First-principles data

r²SCAN with HSE06's shift predicts that Sn-Al-In-O glass (cation ratio Sn:Al:In = 65:30:5) (remark: a learned potential made the glass) has a refractive index (633 nm) of 1.969. r²SCAN with HSE06's shift gives IZO glass (In:Zn = 86:14) (remark: a learned potential made the glass) a refractive index (633 nm) of 2.182. r²SCAN with HSE06's shift gives Al-In-Zn-Sn-O glass (cation ratio Al:In:Zn:Sn = 32:27:26:15) (remark: a learned potential made the glass) a refractive index (633 nm) of 1.926. r²SCAN with HSE06's shift gives In-Sn-Ge-O glass (cation ratio In:Sn:Ge = 52:36:12) (remark: a learned potential made the glass) a refractive index (633 nm) of 2.063. r²SCAN with HSE06's shift predicts that Sn-In-Ga-Zn-O glass (cation ratio Sn:In:Ga:Zn = 62:25:8:5) (remark: a learned potential made the glass) has a refractive index (633 nm) of 2.090. r²SCAN with HSE06's shift gives Si0.411B0.589:H glass (27 at.% H, 1.561 g/cm3) (remark: a learned potential made the glass; this method failed a lab check: refractive index) a refractive index (633 nm) of 2.999. r²SCAN with HSE06's shift predicts that IGO glass (In:Ga = 76:24) (remark: a learned potential made the glass) has a refractive index (633 nm) of 2.093. r²SCAN with HSE06's shift gives Ga-Zn-O glass (cation ratio Ga:Zn = 53:47) (remark: a learned potential made the glass) a refractive index (633 nm) of 1.933. r²SCAN with HSE06's shift gives In-Hf-Sn-Al-O glass (cation ratio In:Hf:Sn:Al = 28:27:24:21) (remark: a learned potential made the glass) a refractive index (633 nm) of 2.000. r²SCAN with HSE06's shift gives Si0.416B0.584:H glass (11 at.% H, 2.140 g/cm3) (remark: a learned potential made the glass; this method failed a lab check: refractive index) a refractive index (633 nm) of 3.719. r²SCAN with HSE06's shift gives amorphous Si73C27 at 2.199 g/cm³ (remark: a learned potential made the glass; this method failed a lab check: refractive index) a refractive index (633 nm) of 3.690. r²SCAN with HSE06's shift gives Si0.727B0.273:H glass (45 at.% H, 2.130 g/cm3) (remark: a learned potential made the glass; this method failed a lab check: refractive index) a refractive index (633 nm) of 3.372.